Calculated properties

tetradymite-type Bi2Te2Se [R-3m], temperature: 300 K; r²SCAN+rVV10; frequency below which phonons contribute 50% of κL: 26 1/cm; frequency below which phonons contribute 90% of κL: 98 1/cm